DFT results

| Compound | Symmetry | Theory | Remark | Longitudinal speed of sound in a polycrystal [km/s] | Transverse speed of sound in a polycrystal [km/s] | Elastic Debye temperature [K] |
|---|---|---|---|---|---|---|
| Cd2Si2SbPAs2 | C2 | PBEsol | - | 4.648 | 2.502 | 286.8 |
| Ni2PdPt | R-3m, rhombohedral | r2SCAN | - | 4.963 | 2.632 | 369.8 |
| Cr5Fe3 | Cmmm, orthorhombic | PBEsol | - | 7.209 | 3.901 | 582.5 |
| Al2Ca2ScSe6 | C2, monoclinic | PBEsol | - | 4.672 | 2.702 | 313.5 |
| half-Heusler GeNiTi | F-43m, cubic | MACE-MPA-0 (machine-learned potential) | - | 5.891 | 3.180 | 427.1 |
| CoIr2Mo | I4/mmm, tetragonal | PBEsol | - | 5.731 | 3.234 | 450.5 |
| Ga3Mn | Fmmm, orthorhombic | HSE06 | - | 3.907 | 2.136 | 277.1 |
| K2Rh2SSe3 | Cm, monoclinic | PBEsol | - | 4.442 | 2.467 | 292.6 |
| Au2BaCa3Cl2O4 | Pm, monoclinic | PBEsol | - | 3.870 | 1.895 | 233.5 |
| In2Al3GaP4As2 | C2 | r2SCAN | - | 5.832 | 3.288 | 383.5 |
| As2FeHfZr5 | Amm2, orthorhombic | PBEsol | - | 5.203 | 2.828 | 354.3 |
| BaCa3Cu2Pt6 | R3m, rhombohedral | PBEsol | - | 4.038 | 2.080 | 263.1 |
| AsLi2SSe3Tl | Cm, monoclinic | PBEsol | - | 2.995 | 1.616 | 187.2 |
| Co2Fe3NiPt4 | Pmm2, orthorhombic | PBEsol | - | 5.089 | 2.726 | 387.8 |
| Al2AsSb | Pmc21, orthorhombic | PBEsol | - | 5.113 | 2.833 | 317.3 |
| Al5As2P2Sb | Imm2, orthorhombic | r2SCAN | - | 6.347 | 3.638 | 422.9 |
| Nb2SnTi | F-43m, cubic | PBEsol | - | 4.961 | 1.939 | 250.9 |
| FeTa2V | P4/mmm, tetragonal | PBEsol | - | 5.059 | 2.561 | 350.6 |
| CoNi2Pd | P4/mmm, tetragonal | PBEsol | - | 5.891 | 3.098 | 456.5 |
| AsMgPt | F-43m, cubic | PET-OMat-S (machine-learned potential) | - | 3.736 | 1.509 | 190.1 |
| As4Ga5P | Imm2, orthorhombic | PBEsol | - | 5.097 | 2.976 | 350.1 |
| GeNiZr half-Heusler | - | PBEsol | - | 5.973 | 3.397 | 442.2 |
| Sr3Au2SnPb3 | Cm | r2SCAN | - | 2.764 | 1.458 | 155.6 |
| Ag4Ca3Pd4Sr | Pmm2, orthorhombic | PBEsol | - | 4.216 | 2.176 | 267.5 |
| C2GeSi3 | Cmc21, orthorhombic | r2SCAN | - | 9.361 | 5.849 | 811.8 |
| Ge4Hf4NbV | P4/m, tetragonal | PBEsol | - | 5.155 | 3.027 | 386.5 |
| HfSb | P213, cubic | PET-OMat-S (machine-learned potential) | - | 3.852 | 1.984 | 234.9 |
| TaWMo4RuIr | Pmm2 | PBEsol | - | 5.686 | 2.925 | 392.5 |
| In2O4Sr | Fd-3m, cubic | r2SCAN | - | 5.346 | 2.275 | 309.3 |
| Co3Pt4W2 | C2/m, monoclinic | PBEsol | - | 5.101 | 2.742 | 382.8 |
| W4AlSe8 | F-43m | PET-MAD-S 1.6 (machine-learned potential) | doubtful: the cell is unstable against strain in DFT | 4.283 | 2.363 | 286.0 |
| MnAu2Ag | I-4m2 | PBEsol | - | 3.724 | 1.662 | 220.6 |